Calculated properties

Q: What does GGA-PBEsol give for monoclinic TiSi2O6 (C2, #5) (uniaxial strain ε = +1.6% along [010])?
A: The volume per atom is 15 Å³ per atom.